Calculated properties

We ran HSE06 hybrid DFT on Ta₂Li₂TeO₉ in R3c, No. 161 and found that its average volume per atom is 10.3 Å³/atom.

When Sn₂B₃N₃F₄ in P1, No. 1 is calculated with HSE06, of the electrons alone, at long wavelengths, the birefringence magnitude is 0.257 and the index of refraction (n) is 1.705.

In experiments on AlAs (F-43m), the density is 3.76 g/cm³ (cubic, 300 K) and the cohesive energy is 3.78 eV per atom (bulk 3D crystal). We ran r2SCAN meta-GGA on zinc-blende AlAs in F-43m and found that its density is 3.70 g cm⁻³, its decomposition energy ΔEd (compound minus competing phases) is -626 meV/atom and its cohesion energy is 3.86 eV per atom.

We ran r2SCAN+rVV10, for the best-conducting or the mean polarisation on HfK₂Te₂Cl in P-3m1, No. 164 and found that its interband onset energy (interband ε₂ = 1, best-conducting or average polarisation) is 0.39 eV.